Calculated properties

Crystal & Space group & Theory & Remark & Total magnetic moment per atom [μ_B/atom] \\
\hline
rhombohedral Y$_{15}$Bi$_{16}$MoO$_{48}$ & R3, no. 146 & DFT (r2SCAN) & the magnetic order is undecided & 0.0 \\